Computed values

Zr3TiSe8 (P-43m) by DFT (LDA) => formation energy -1.10 eV/atom
Cs1 F2 I1 (P6$_3$/mmc) by DFT-r2SCAN => atomic volume 32.8 Å³/atom
Mn1 P1 Sr1 Zn1 (P4/nmm) by PET-OMat-S (machine-learned potential) => lowest optical phonon frequency at Γ (imaginary shown as negative) 34.99 cm^-1
V2TaIr9 (P4/mmm) by PBEsol+DMFT => largest screened d-shell local moment in the paramagnetic phase 0.125 μ_B, largest instantaneous d-shell magnetic moment 1.813 μ_B, quasiparticle mass enhancement factor m*/m$_b$ 1.070
Ba2 O6 Sb1 Ta1 (C2/m) by DFT-r2SCAN (remark: doubtful) => orientationally averaged effective hole mass (harmonic average) 0.331 m0
scandium oxide bromide (Pmmn) by r2SCAN+rVV10+SOC (remark: doubtful) => CBM effective mass 1.61 m0
Ge2 Ni2 Np1 (I4/mmm) by DFT-HSE06 => electronic DOS in a window of about ±0.4 eV centered on the Fermi energy 0.629 states/eV per atom
In2 S1 Se2 (R3m) by r2SCAN-L => theoretical minimum direct energy gap 0.774 eV
Ni2 Si3 Ti1 Zr2 (Cmc2$_1$) by DFT-PBEsol => electronic DOS in a window of about ±0.4 eV centered on the Fermi energy 0.600 states/eV per atom
La4 Se3 Sn1 (I4/mmm) by r2SCAN-L => electronic DOS in a window of about ±0.2 eV centered on the Fermi energy 0.460 states/eV per atom
B4P3As (I-42m), -3% uniaxial strain along [001] by PET-OMat-S (machine-learned potential) => atomic volume 12.0 Å³/atom
YB6 (Pm-3m), +1% biaxial strain in the (110) plane by PET-OMat-S (machine-learned potential) => atomic volume 9.9 Å³/atom